HISS run on monoclinic gallia, vacancy–Ca complex (VO–CaGa), O site with 3 Ga neighbours at a mean 1.91 Å and Ga site with 6 O neighbours at a mean 2.00 Å, magnetic moment 0 μ_B at q = +1 and 1 μ_B at q = 0 (remark: one charge is never the lowest (negative U); the host also self-traps holes; such values missed their lab check) finished: vertical emission energy for radiative hole capture at charge state 0 = 1.99 eV
GGA-PBEsol run on Sc-doped tetragonal (P42/nmc) HfO₂ with Sc on 12.5% of cation sites and compensating vacancies on 3.12% of O sites, coherent with the (001) plane of the polar phase at 0% biaxial strain, in its own most stable orientation, one SQS supercell (Hf₂₈Sc₄O₆₂) (remark: not checked against measurements; the tetragonal cell is distorted, and is tetragonal only on average) finished: min(a_pc, b_pc, c_pc) = 5.027 Å, median of the three pseudocubic lattice parameters = 5.057 Å, long-axis lattice parameter of the pseudocubic cell = 5.202 Å